Simulation summary

Crystal, Space group, Case, Method, Remark, Result, measured
monoclinic Fe₂NS₃, C2/m, "ordered, space group C2/m, 0% unlike pairs", r2SCAN+rVV10, -, enthalpy of formation -0.2 eV per atom, -
monoclinic S₂Se₂Sn₅Te, C2/m, -, PET-OMat-S (machine-learned potential), -, enthalpy of formation -0.4 eV per atom, -
monoclinic C₆H₄N₂Se, P2₁/c, P = 6 GPa, SOGGA11, -, calculated bandgap energy 3.0 eV, -
triclinic C₂H₈ClN₅O, P-1, P = 6 GPa, B3PW91, -, calculated bandgap energy 5.9 eV, -
cubic Cu₆GeSe₈W, F-43m, -, r²SCAN, -, calculated density 6.071 g/cm3; average nearest-neighbor distance 2.406 Å; lattice parameter along the a axis 11.16 Å; average distance from the Ge site to its 4 nearest neighbors 2.432 Å, "Cu6GeSe8W (hexagonal): density = 6.087 g/cm³ (polycrystal, calculated from lattice parameters)"
tetragonal FeMnNi₉Pt, P4mm, "-3.6% (001) biaxial strain, out-of-plane dimension fixed", GGA-PBEsol, -, density of states N(E) averaged over approximately EF ± 0.4 eV 1.205 states/eV per atom; spin polarisation of the electronic states near the Fermi level -17.42 %; largest on-site spin moment 2.881 Bohr magnetons; E(ε) − E(0) 47.45 meV per atom; ⟨σ∥⟩ (tension positive) -21.04 GPa, -
TiTcPdAl, F-43m, -, MS2, -, calculated bandgap energy 0.0 eV, -
hexagonal B₄C₄La, P-6m2, (0001) plane strained biaxially by -1.2%, r²SCAN, -, lattice parameter along the a axis 5.331 Å; c 4.653 Å; calculated density 3.337 g/cm3; average nearest-neighbor distance 1.670 Å; minimum first-shell distance around C 1.516 Å; d_max from C to its first coordination shell 1.548 Å, -
TaPdAg, I4mm, -, rMS-RPBEl, -, volume per atom 16 Å3/atom, -
monoclinic Cu₂F₈NiSr, P2/m, -, GGA-PBEsol, not the ground state, calculated density 4.639 g/cm3; average nearest-neighbor distance 2.021 Å; lattice parameter along the a axis 4.760 Å; lattice parameter b 6.668 Å; c 4.802 Å; conventional unit-cell parameter β 92.70 degrees, -
tetragonal Fe₂Ni₉Pb, P4/mmm, using the Fe₂Ni₉Ge cell parameters, BEEF-vdW, -, net magnetic moment μ 0.8 μ_B/atom, -
monoclinic Fe₂O₁₂Se₃, P2₁/c, -, r2SCAN+rVV10, not the ground state, largest on-site spin moment 4.074 Bohr magnetons, -
tetragonal AgPt₄Sb₃Sr₂, P-4m2, [001] axis strained uniaxially by -3%, WC, doubtful, density of states N(E) averaged over approximately EF ± 0.2 eV 0.371 states/eV per atom, -
rhombohedral RbS₂V, R-3m, -, PET-OMat-S (machine-learned potential), -, lowest q = 0 optical phonon frequency ν_opt (minus sign if imaginary) 81.16 1/cm, -
tetragonal AlCaIrTi, P4₂22, -, r2SCAN+rVV10, doubtful: it includes the strain energy of another functional's geometry, enthalpy of formation -0.4 eV per atom, -
rhombohedral Ni₃O₇Zn, R-3, "+2% (0001) biaxial strain, out-of-plane dimension fixed", GGA-PBEsol, -, E(ε) − E(0) 9.368 meV per atom; ⟨σ∥⟩ (tension positive) 7.644 GPa, -
monoclinic Cs₂GeSnSrTe₄, Cm, -, mBJ, -, calculated bandgap energy 1.1 eV, -
rhombohedral CIN, R3m, P = 1 GPa, DFT-LDA, -, volume per atom 21 Å3/atom, -
KGaBr6, P1, -, GGA-PBEsol, -, Hill shear modulus 1.59 GPa; E_Hill 4.34 GPa; ν_VRH 0.363; longitudinal wave speed cL in a polycrystal 1.489 km s⁻¹; polycrystalline transverse sound velocity 0.689 km s⁻¹, -
orthorhombic InNb₆Ti, Amm2, P = 6 GPa, r²SCAN, -, density of states N(E) averaged over approximately EF ± 0.2 eV 0.872 states/eV per atom, -
AuRhSe2, P63/mmc, +6.75% shear strain between [0001] and [11-20], GGA-PBEsol, -, E(ε) − E(0) 3.734 meV per atom; shearing stress 0.835 GPa, -
CaNiSi2, Cmcm, -, GGA-PBEsol, without LO-TO splitting, ω_max(Γ) 430 1/cm, -
rhombohedral Lu₂NiO₆V, R-3, -, HSE, -, calculated bandgap energy 2.6 eV, -
ZrO2, Pca21, -, HSE, doubtful, electron effective mass m* 2.13 m_0, -
orthorhombic BrH₃Si, Cmc2₁, -, HSE06+BSE, -, binding energy of the first direct exciton 1.981 eV; lowest optically allowed excitonic transition energy 4.178 eV; refractive index at λ = 589 nm from the Bethe–Salpeter equation 1.816, -
CrTi2HfN4, R3m, -, PBEsol+DMFT, -, largest paramagnetic-state d-shell local moment at long times 1.853 Bohr magnetons; largest instantaneous d-shell magnetic moment 2.405 Bohr magnetons, -
trigonal Cs₂F₆Re, P-3m1, (0001) plane strained biaxially by -0.75%, r²SCAN, -, perpendicular strain ε⊥ along the (0001) normal 0.902 %, -
Li5HF4, R-3m, -, GGA-PBEsol, -, harmonic mean of the directional hole effective masses 1.480 m_0, -
tetragonal Cd₂CuV, P4/mmm, -, LDA (VWN), not the ground state, net magnetic moment μ 0.4 μ_B/atom, -
monoclinic Ba₃Pd₄SrTe₄, C2, (010) plane strained biaxially by -0.75%, revM11, -, calculated bandgap energy 5.2 eV, -
monoclinic Cu₂FeNi₈, C2/m, -, GGA-PBEsol, -, lattice parameter along the a axis 12.58 Å; lattice parameter b 3.489 Å; c 5.512 Å; calculated density 9.285 g/cm3; average nearest-neighbor distance 2.445 Å; conventional unit-cell parameter β 105.3 degrees, -
trigonal Cd₅STe₅Zn, P3m1, -, Stillinger-Weber (force field), -, volume per atom 31 Å3/atom, -